Computed values

HSE06, on r2SCAN's cells predicts that Sr2Fe(CN)2 (Ibam) has a dE_g/dP (HSE06) of -1.0 meV per GPa and a HSE06 bandgap deformation potential dE_g/dlnV of 0.11 eV.
HSE06, on r2SCAN's cells predicts that Rb2CN2 (C2/m, #12) has a dE_g/dP (HSE06) of 169 meV per GPa and a HSE06 bandgap deformation potential dE_g/dlnV of -4.94 eV.